Calculated properties

| crystal | symmetry | theory | minimum first-shell distance around Rh [angstrom] | longest Rh–neighbour distance in the first coordination sphere [angstrom] |
|---|---|---|---|---|
| Co3 Ni1 Rh2 | C2/m | r2SCAN meta-GGA | 2.529 | 2.677 |